First-principles data

| crystal | space group | functional | remark | total magnetic moment per atom [μ_B/atom] |
|---|---|---|---|---|
| Sm4Fe3GeO12 | P-1 | HSE06 | 4f moments left out | 0.2 |
| lithium magnesium vanadium fluoride LiMgVF₇ | No. 5 | PBE+U | the magnetic order is undecided | 0.1 |
| SrB₂O₃F₂ | No. 185 | r2SCAN | - | 0.0 |
| ZrSiO4 | R-3m | r2SCAN+D4 | - | 0.0 |
| LiCrO₂ (lithium chromium oxide) | No. 141 | r2SCAN | - | 0.0 |
| cesium manganese nitride CsMn₄N₃ | No. 123 | r2SCAN | - | 0.0 |
| KBF4 | I41/a | r2SCAN0 | - | 0.0 |
| molybdenum fluoride Mo₂F₇ | No. 63 | r2SCAN+U | - | 0.1 |
| LiFe₂AsO₆ | No. 146 | r2SCAN+U | - | 0.0 |
| lithium strontium nickel fluoride LiSrNiF₆ | No. 15 | r2SCAN | the magnetic order is undecided | 0.1 |
| iron vanadium oxide Fe₃V₂O₈ | No. 12 | r2SCAN | - | 0.9 |
| lithium cobalt oxide Li₃Co₄O₈ | No. 164 | r2SCAN | the magnetic order is undecided | 0.0 |
| vanadium platinum silicide V₆PtSi | No. 200 | r2SCAN | - | 0.0 |
| rubidium vanadium chloride RbVCl₆ | No. 216 | PBE | - | 0.0 |
| U₃Si₂C₂ | No. 139 | r2SCAN | the magnetic order is undecided | 1.0 |
| KLi2WO3F3 | P21/m | r2SCAN+rVV10 | - | 0.0 |
| IrS₂ (iridium disulfide) | No. 62 | r2SCAN | - | 0.0 |
| β-sodium thioantimonate | - | r2SCAN | - | 0.0 |
| RaAg₂Cu₂(CN)₆ | No. 71 | r2SCAN | - | 0.0 |
| KNiI4 | P-1 | PBE | - | 0.0 |
| MnGeI | No. 164 | r2SCAN+rVV10 | - | 0.0 |
| lanthanum tantalum oxide LaTa₂O₆ | No. 123 | PBE | - | 0.0 |
| BaCdAu₂(CN)₆ | No. 44 | r2SCAN | - | 0.0 |
| intermetallic ReNiOs | No. 40 | r2SCAN | - | 0.0 |